Computed values

[transition-state theory on HSE06-D3(BJ)//r2SCAN+rVV10] methylated amorphous SiO2 (a model of SiOCH), with 2.8 Si-CH3 and 1.4 OH per nm², reaction [C2H3O2]* + Ru(acac)3 → acac* + [C2H3O2]Ru(acac)2 (Ru(acac)3 = tris(acetylacetonato)ruthenium) at a full inhibitor layer of acetic acid (bound by AcOH + OH* → C2H3O2* + H2O; 0.7 per nm²), 1.45 nm² cell, gas at 10 Pa (remark: not checked against measurements; a higher saddle may lie on the way; an unconfirmed saddle; crowded by its periodic images; one patch of a glass that a learned potential made; the by-product is still bonded; the slab may have a lower form; with estimated vibrations): lg(r_net / s⁻¹) per site, competing pathways excluded, T = 150 °C = -23.3, lg(r_net / s⁻¹) per site, competing pathways excluded, T = 250 °C = -19.8, lg(r_net / s⁻¹) per site, competing pathways excluded, T = 350 °C = -17.4
[ωB97X-D3(BJ)] gaseous SO2F2⁺, doublet, cation of: sulfuryl fluoride: θ_O-S-O = 107 °